We ran DFT-r2SCAN on AuClRb2 [R-3m, no. 166] and found that its electron effective mass is 0.45 electron masses.
We ran HSE12s+SOC on HfNbO8SrV [Cm, no. 8] and found that its electron effective mass is 1.25 electron masses.
When AgGaP2Se6 [C2, no. 5] is calculated with HSE06+D3(BJ), the electron effective mass is 0.23 electron masses.
When AlAs3Ga3Sb [Pmm2, no. 25] is calculated with DFT-PBEsol (remark: doubtful: the gap is so narrow that the bands may be inverted), the electron effective mass is 0.03 electron masses.
We ran DFT-r2SCAN on Cl3FRb2V [Immm, no. 71] (remark: not the ground state; doubtful) and found that its electron effective mass is 1.01 electron masses.
We ran DFT-r2SCAN on KRbTe [P4/nmm, no. 129] and found that its electron effective mass is 0.28 electron masses.
We ran revTPSS on Pb3S4Se2Sn3 [P1, no. 1] (remark: doubtful) and found that its electron effective mass is 0.24 electron masses.
When AlInSe3 [R3c, no. 161] is calculated with HLE17, the electron effective mass is 0.07 electron masses.
When CdMg2O4Zn [R-3m, no. 166] is calculated with DFT (LDA), the electron effective mass is 0.25 electron masses.
When AsCd2Cl [I-42d, no. 122] is calculated with DFT-PBEsol, the electron effective mass is 0.08 electron masses.
When AgLiSe6Ta2 [R3, no. 146] is calculated with DFT-r2SCAN, the electron effective mass is 0.51 electron masses.
We ran DFT-PBEsol on Br6InRbSn [P312, no. 149] and found that its electron effective mass is 0.86 electron masses.
We ran TASK on CoCr2SnO6 [R3] and found that its electron effective mass is 1.67 electron masses.
We ran DFT-r2SCAN on As5Ga7P2 [R3m, no. 160] and found that its electron effective mass is 0.08 electron masses.
When BrI4Na5 [I4/mmm, no. 139] is calculated with mBEEF, the electron effective mass is 0.33 electron masses.
When In2Li2S3Se [C2, no. 5] is calculated with DFT-r2SCAN, the electron effective mass is 0.30 electron masses.
When SnPb3STeSe2 [Pmm2] is calculated with DFT-r2SCAN (remark: doubtful), the electron effective mass is 0.41 electron masses.
When LiAg3TiSe2S2 [Cmm2] is calculated with PBEsol+U, the electron effective mass is 0.91 electron masses.
When AlGa5N6 [R3, no. 146] is calculated with DFT (LDA), the electron effective mass is 0.22 electron masses.
When BaMg5P4 [P-3m1, no. 164] is calculated with SG4, the electron effective mass is 0.39 electron masses.
We ran mTASK on Mg2O7SrTi2 [Imm2, no. 44] and found that its electron effective mass is 2.02 electron masses.
We ran DFT-r2SCAN on KNa2P [Pmmn, no. 59] and found that its electron effective mass is 0.15 electron masses.
When F6HfHg [R-3, no. 148] is calculated with DFT-PBEsol, the electron effective mass is 0.72 electron masses.
When H6K2Sn [Fm-3m, no. 225] is calculated with mBEEF, the electron effective mass is 0.43 electron masses.
We ran r²SCAN+rVV10 on Sn4GeTe5 [I4] and found that its electron effective mass is 0.18 electron masses.
We ran DFT-PBEsol on Fr3Cs3H2F4 [C2/m] and found that its electron effective mass is 0.42 electron masses.
We ran DFT-r2SCAN on Cl3I3In4Na2 [C2, no. 5] (remark: doubtful) and found that its electron effective mass is 0.43 electron masses.
We ran AM05 on N4O2TiZr3 [Amm2, no. 38] (remark: doubtful) and found that its electron effective mass is 0.33 electron masses.
When Mg5Se2Te3 [I-4m2, no. 119] is calculated with rMS-RPBEl, the electron effective mass is 0.21 electron masses.
When Ga4SSe5 [Cm, no. 8] is calculated with DFT-r2SCAN, the electron effective mass is 0.27 electron masses.
When Ga2AlB2P5 [Cm] is calculated with DFT-HSE06, the electron effective mass is 0.34 electron masses.
When Br3Cs2IRb2 [Cmmm, no. 65] is calculated with DFT-r2SCAN, the electron effective mass is 0.38 electron masses.